Computed values

transition-state theory on HSE06-D3(BJ)//r2SCAN+rVV10 with a ωB97M-V cluster correction run on CH3-Si(111) (every atop Si site bearing one CH3), etch step (*Si)3Si(CH3) + HF(g) → (*Si)3SiF + CH4(g) (HF replacing CH3), simulation box with 1.15 nm² in-plane area (remark: r2SCAN+rVV10 missed its lab check on barriers) finished: base-10 logarithm of the reaction rate in s⁻¹ per unoccupied site, starting from the gaseous reactant at 1 Torr and 25 °C = -30.3, base-10 logarithm of the reaction rate in s⁻¹ per unoccupied site, starting from the gaseous reactant at 1 Torr and 250 °C = -16.0, base-10 logarithm of the reaction rate in s⁻¹ per unoccupied site, starting from the gaseous reactant at 1 Torr and 600 °C = -8.3